Calculations on Mg substituting for Si in Fe5B2Si [I4/mcm] (1 in 4) with DFT (r2SCAN) yield a DOS near E$_{F}$ (about ±0.4 eV) of 0.503 states/eV per atom, a spin polarization around the Fermi energy of -36.31 %, a total spin moment m$_{s}$ of the cell of 45.31 μB and a max. atomic spin moment m$_{s}$ of 2.616 μB.
Calculations on a Pb substitutional on Ge in ZnCu$_{2}$GeTe$_{4}$ [I$\bar{4}$2m, no. 121] (on 1 of 4 sublattice sites) with hybrid DFT (HSE06) (remark: doubtful: it includes the strain energy of another functional's geometry) yield an energy of substitution of 0.37 eV.
Experimentally, undoped CsMgI3 (CsNiCl3 type, P63/mmc) has a band gap of 4.8 eV (approximate value). Calculations on a S substitutional on I in cesium magnesium iodide [P6$_{3}$/mmc, no. 194] (on 1 of 18 sublattice sites) with hybrid DFT (HSE06) yield a theoretical widest band gap in the vicinity of the Fermi level of 2.620 eV, a theoretical HOMO-LUMO gap of 1.566 eV, a total spin moment m$_{s}$ of the cell of 1 μB and a max. atomic spin moment m$_{s}$ of 0.493 μB.
Calculations on an Al substitutional on Sn (12-fold site) in yttrium tin antimonide (Y$_{2}$Sn$_{3}$Sb) [I4$_{1}$/amd, no. 141] (on 1 of 12 sublattice sites) with DFT (PBEsol) yield a DOS near E$_{F}$ (about ±0.4 eV) of 0.405 states/eV per atom.
Calculations on a Zn substitutional on Pt in intermetallic NbMo$_{5}$Pt$_{2}$ [P$\bar{4}$m2, no. 115] (on 1 of 8 sublattice sites) with MACE-MPA-0 (machine-learned potential) yield an energy of substitution of 1.09 eV.
With HISS, we obtain for V$_{5}$Se$_{3}$S [Cm, no. 8] (remark: doubtful: it includes the strain energy of another functional's geometry) an excess enthalpy over a mechanical mixture of I4/m V$_{5}$Se$_{4}$ and I4/m V$_{5}$S$_{4}$ of 3.409 meV per atom.
Calculations on an I substitutional on Se (site 2 of 3) in monoclinic arsenic triselenide (on 1 of 24 sublattice sites) with r2SCAN+D3(BJ) yield an energy of substitution of 0.54 eV.
Calculations on a Ga substitutional on Al (site 1 of 2) in intermetallic MnAl$_{3}$ [I4/mmm, no. 139] (on 1 of 27 sublattice sites) with PET-OMat-S (machine-learned potential) yield an energy of substitution of 0.23 eV.
With HSE12s, we obtain for Sr2TiMoO6 [P4/mmm] (remark: doubtful: a missing or small moment may come from starting with too little spin, or none) an average volume per atom of 11.9 Å3/atom.
Calculations on a neutral Se vacancy (next to 1 Sn and 2 Ta) in a sheet of TaSn2Se6 (27-atom cell, from the pure elements) with MACE-MPA-0 (machine-learned potential) yield a defect formation energy of 1.34 eV.
With DFT (r2SCAN), we obtain for lanthanum platinum nitride (La$_{2}$PtN$_{2}$) [I4/mmm, no. 139] a cell parameter a of 3.742 Å, a c of 12.77 Å, a volumetric mass density of 9.308 g cm⁻³, an average distance from each atom to its closest neighbor of 2.209 Å and a minimum distance between any two atoms of 2.099 Å.
With DFT (r2SCAN), we obtain for a neutral vacancy on the Pt sublattice (5-fold site) in intermetallic Sr$_{2}$Pt$_{3}$Ga$_{4}$Sn [P$\bar{4}$m2, no. 115] (30-atom supercell, referenced to the pure elements) a defect formation energy of 2.41 eV.
With DFT (PBEsol), we obtain for a Zr substitutional on La in Ba2LaRuO6 [P-1, #2] (site fraction 1/4) (remark: not the ground state) an energy of substitution of -1.37 eV.
With DFT (r2SCAN), we obtain for a neutral vacancy on the Fe sublattice (site 1 of 2) in tavorite FeLiSO$_{4}$F (32-atom supercell, referenced to the pure elements) (remark: doubtful) a defect formation energy of 1.25 eV.
Calculations on the (100) surface plane of Cu$_{2}$MgGeSe$_{4}$ [I$\bar{4}$2m, no. 121] (14.3 Å thick film) with HISS (remark: doubtful: it includes the strain energy of another functional's geometry) yield a surface energy of 0.83 J/m2.
Calculations on the (101) surface plane of gold copper germanide (Au$_{5}$Cu$_{4}$Ge) [P4/mmm, no. 123] (12.2 Å thick film) with SOGGA yield an electron work function of 4.65 eV.